Computed values

In substituting for Ti (site 2 of 2) in HfZrTi2O8 [Pm] (1 in 4) was studied in PBE+U, where its net spin magnetic moment per cell equals 1 μ_B and its maximum local spin moment equals 0.155 μ_B. Within SevenNet-l3i5 (machine-learned potential), Oᵢ⁰ in PZT 50/50 (Pb₂ZrTiO₆) [Pmm2, no. 25] (30-atom cell, μi = μi(pure element)) is found to have a ΔEf of 0.95 eV.